## surface dissociation step Hf(NH)I4* + * → Hf(NH)I3* + I* on Hf/N-terminated HfN(100)
optB88-vdW//rev-vdW-DF2 results
remark: this method puts whole depositions too far uphill; the program warned about an electronic state
energy of reaction with all species adsorbed separately: -0.93 eV

## reaction MoHCl4* + H* → MoCl4* + H2* on the Mo(110) surface
RPBE//rev-vdW-DF2 results
remark: this method puts whole depositions too far uphill
energy of reaction with all species adsorbed separately: -0.27 eV

## surface dissociation step CH3OH* + * → CH2OH* + H* on N/Ti-terminated TiN(100)
RPBE//rev-vdW-DF2 results
remark: not checked against measurements
energy of reaction with all species adsorbed separately: 1.09 eV

## the reaction cyclo[CH2CH2CH2CH2CH2CH2CH2CH2]* → cyclo[CH2CH2CH2CH2CH2CH2CH2CH]* + H* on Rh(211)
r2SCAN+rVV10//rev-vdW-DF2 results
remark: not checked against measurements; the slab's lower magnetic state isn't used
energy of reaction with all species adsorbed separately: -0.26 eV

## α-cristobalite SiO2(101) surface with 4.9 single silanol groups/nm², reaction O-Si(OEt)3* + H → O-Si(OEt)2(OCHMe)* + H2 (hydrogen abstraction by a radical; following O-H* + Si(OEt)4 → O-Si(OEt)3* + EtOH; the grafted Si is bonded to one O of the surface), simulation box cross-sectional area: 1.63 nm2
HSE06-D3(BJ)//r2SCAN+rVV10 with a CCSD(T) cluster correction results
remark: not checked against measurements
overall reaction energy ΔE (isolated reactants → isolated products): -0.19 eV
ΔE (separated reactants → adsorbed products, before desorption): -0.24 eV
energy of desorption of the volatile reaction product: 0.05 eV

## clean (0001) surface of ruthenium, reaction RuO4 → RuO3* + O* at a full inhibitor layer of thiophene (bound by thiophene → C4H4S*; 2.5 per nm²), less one molecule per cell,, 1.57 nm² of surface per supercell
optB88-vdW//r2SCAN+rVV10 results
remark: not checked against measurements; other bonds change too
energy change of reaction from isolated reactants to adsorbed products: -4.02 eV

## Cl atom transfer from adsorbed AlCl4 to the Al-terminated Al3Ti(110) surface, leaving AlCl3*
r2SCAN+rVV10//rev-vdW-DF2 results
remark: this method puts whole depositions too far uphill
energy of reaction with all species adsorbed separately: -0.36 eV

## clean (110) surface of tungsten, reaction MeSH → SMe* + H* (by S-H scission; MeSH = methanethiol), 1.13 nm² of surface per supercell
optB88-vdW//r2SCAN+rVV10 results
remark: not checked against measurements
energy change of reaction from isolated reactants to adsorbed products: -3.04 eV

## reaction Ni(CH3NC(CH3)NCH2)(Me-amd)* → Ni(Me-amd)* + CH3NC(CH3)NCH2* on Ni-terminated δ-Ni2Si(100) (axes b < a < c), Me-amd: N,N'-dimethylacetamidinate
RPBE//rev-vdW-DF2 results
remark: this method puts whole depositions too far uphill
energy of reaction with all species adsorbed separately: -0.48 eV

## dissociation step *CCHCHCCHO → *CHCHCCHO + *C on the (111) facet of Ir
rev-vdW-DF2 results
remark: not checked against measurements
energy of reaction with all species adsorbed separately: 0.13 eV

## the reaction SiI* + H* → HI* + Si* on Si-terminated Mo5Si3(110)
RPBE//rev-vdW-DF2 results
remark: not checked against measurements
energy of reaction with all species adsorbed separately: 1.75 eV

## surface dissociation step CNH* + * → CN* + H* on Ni/Si-terminated NiSi(111)
RPBE//rev-vdW-DF2 results
remark: not checked against measurements
energy of reaction with all species adsorbed separately: -0.45 eV

## otherwise clean Si(001)-2×1, reaction CH3* + H* → CH4(g) (recombinative desorption) at neighbouring atoms of two dimers in one row (Si-CH3 and Si-H), 2.36 nm² cell
RPBE//r2SCAN+rVV10 results
remark: not checked against measurements
reaction energy to the separated products: 1.00 eV
surface reaction energy excluding product desorption: 1.08 eV
desorption energy of the volatile product: -0.08 eV

## amorphous Si3N4 substrate covered with NH2 at 4.3 per nm² and NH at 4.3 per nm², etch step (*N)3SiF + HF(g) + H2O(g) → (*N)2SiF2 + *NH + H2O(g) (HF breaking the Si-N back bond, with H2O as the proton's relay), at the Si atom initially bonded to one F (1.61 Å) and three N (1.74, 1.74, 1.75 Å), 1.74 Å bond cleaved, 1.16 nm² surface cell
HSE06-D3(BJ)//r2SCAN+rVV10 results
remark: not checked against measurements; its edge-sharing tetrahedra may be unusually reactive; one patch of a glass that a learned potential made; one site of one small amorphous model; the surface is metastable, as it has a lower form
overall reaction energy (isolated reactants to isolated products): -1.06 eV
energy of the adsorbed products relative to the separated reactants: -1.71 eV
E_des of the gaseous product: 0.65 eV

## hydroxylated monoclinic ZrO2(-111), with 2.3 terminal OH, 2.3 bridging OH and 2.3 H2O per nm², reaction O-H* + Hf(NEtMe)4 → O-Hf(NEtMe)3* + HNEtMe (first ligand exchange), slab model with a 1.33 nm² lateral cell
RPBE//r2SCAN+rVV10 results
remark: not checked against measurements
reaction energy ΔE, separated reactants → separated products: -0.31 eV
reaction energy from separated reactants to separated products, best site found: 0.08 eV
reaction energy ΔE, separated reactants → adsorbed products (before desorption): 0.82 eV
desorption energy of the volatile product: -1.13 eV

## hydrogen-free silicon oxycarbide glass with 9 atomic percent carbon (simulated as Si42C10O64), reaction Si-O + HF → Si-F + H-O of one molecule with one Si-O bond, minimum over the sampled bonds of this type
rev-vdW-DF2 on r2SCAN+rVV10 geometries results
remark: the same calculation in r2SCAN+rVV10 missed its lab check on reaction energies; the glass is a bond-switching model
ΔE_rxn (vs. free molecule + empty glass, negative = favourable): -1.45 eV

## reaction CH2NH* → CH2N* + H* on Si-terminated ZrSi2(021) (axes c < a < b)
rev-vdW-DF2 results
remark: not checked against measurements
energy of reaction with all species adsorbed separately: -0.40 eV

## reaction chain-C6* → CCCCC* + C* on Si-terminated C54-TiSi2(111), chain-C6: a chain of bare carbon atoms
rev-vdW-DF2 results
remark: not checked against measurements; the surface itself rearranges
energy of reaction with all species adsorbed separately: -0.27 eV

## fragmentation CH3NH2(a) → CH3(a) + NH2(a) on (210)-oriented HfSi with silicon termination (axis convention b < c < a)
optB88-vdW//rev-vdW-DF2 results
remark: not checked against measurements
energy of reaction with all species adsorbed separately: 0.14 eV

## the reaction SiH* → H* + Si* on Si-terminated hexagonal MoSi2(10-11)
rev-vdW-DF2 results
remark: not checked against measurements
energy of reaction with all species adsorbed separately: -0.17 eV

## clean (111) surface of copper, reaction AlMe2(OiPr) → C5H12AlO* + H* (by C-H scission; AlMe2(OiPr) = isopropoxodimethylaluminium) at a full inhibitor layer of butanethiol (bound by BuSH → C4H9S* + ½ H2; 6.1 per nm²), less one molecule per cell,, 1.48 nm² of surface per supercell
r2SCAN+rVV10 results
remark: not checked against measurements; the inhibitors move aside, over an unknown barrier
energy change of reaction from isolated reactants to adsorbed products: -0.52 eV

## Al(CH3)2Cl* + TiF4* -> Al(CH3)2ClF* + TiF3* on γ-TiAl(110) with Al termination
RPBE//rev-vdW-DF2 results
remark: this method puts whole depositions too far uphill; may include the slab's own magnetism
energy of reaction with all species adsorbed separately: 0.15 eV

## CH2CHN(CH2)CH2* dissociation to CH2CHNCH2* + CH2* on NiSi2(111)-Si
r2SCAN+rVV10//rev-vdW-DF2 results
remark: not checked against measurements
energy of reaction with all species adsorbed separately: 0.62 eV

## AlN(10-10), with one NH2 on each top Al and one H on each top N, reaction N-H* + N-AlMe(OiPr)* → (N)2Al(OiPr)* + CH4 (later ligand exchange; following N-H* + AlMe2(OiPr) → N-AlMe(OiPr)* + CH4; the grafted Al is bonded to one N and one NH2 of the surface), 0.93 nm² cell
ωB97M-V//r2SCAN+rVV10 results
remark: not checked against measurements; may be largely strain
reaction energy to the separated products: 0.62 eV
surface reaction energy excluding product desorption: 0.42 eV
desorption energy of the volatile product: 0.20 eV

## CCCCC* → CCCC* + C* reaction on aluminum-terminated θ-CuAl2(001)
optB88-vdW//rev-vdW-DF2 results
remark: not checked against measurements; the surface itself rearranges
energy of reaction with all species adsorbed separately: 0.44 eV

## non-crystalline Al2O3 with 7.2 surface OH groups per square nanometer, reaction [C2H5O]* + MoF6 → F* + [C2H5O]MoF5 at a full inhibitor layer of ethanol (bound by EtOH + OH* → C2H5O* + H2O; 5.4 per nm²), less one molecule per cell,, 1.11 nm² of surface per supercell
optB88-vdW//r2SCAN+rVV10 results
remark: not checked against measurements; one patch of a glass that a learned potential made; the slab has a lower form
energy change of reaction from isolated reactants to adsorbed products: -1.80 eV
overall reaction energy, separated reactants to separated products: -0.76 eV

## native copper oxide modeled as Cu2O(100) with 5.6 bridging OH nm⁻², reaction O-H* + SiMe2(NMe2)2 → O-SiMe2(NMe2)* + HNMe2 (SiMe2(NMe2)2 = bis(dimethylamino)dimethylsilane), 1.43 nm² of surface per supercell
optB88-vdW//r2SCAN+rVV10 results
remark: not checked against measurements
energy change of reaction from isolated reactants to adsorbed products: -1.66 eV
overall reaction energy, separated reactants to separated products: -1.17 eV
ΔE_des (gaseous product): 0.49 eV

## the reaction Ir(C2H5)F5* + H* → IrF5* + C2H6* on Al/Ir-terminated IrAl(110)
RPBE//rev-vdW-DF2 results
remark: this method puts whole depositions too far uphill
energy of reaction with all species adsorbed separately: -1.00 eV

## adsorbate-free amorphous HfO2, etch step *HfBr3 + HBr(g) → *HfBr3-Br + H (on 1 O) (HBr splitting its H-Br bond; once the site has reacted with 3 HBr), periodic surface cell, 1.19 nm² in area
HSE06-D3(BJ)//r2SCAN+rVV10 results
remark: not checked against measurements; a surface atom is also pulled from its site; one patch of a glass that a learned potential made; other bonds change too; the product isn't quite the equation's
ΔE from the separated reactants to the product: -1.54 eV

## H–O bond cleavage in adsorbed OH on Co(0001), leaving H* and O*
RPBE//rev-vdW-DF2 results
remark: not checked against measurements
energy of reaction with all species adsorbed separately: -0.24 eV

## acetylacetonate dissociation into CH3C(O)CHC(CH2)O and H on the Al/Co-terminated (110) surface of CoAl, acac: acetylacetonate
RPBE//rev-vdW-DF2 results
remark: not checked against measurements
energy of reaction with all species adsorbed separately: -0.24 eV

## SiH3SiH2* → SiH3* + SiH2* step on the Si-terminated IrSi(011) surface, indexed with b < a < c
optB88-vdW//rev-vdW-DF2 results
remark: not checked against measurements; an adsorbate has partly split
energy of reaction with all species adsorbed separately: -0.67 eV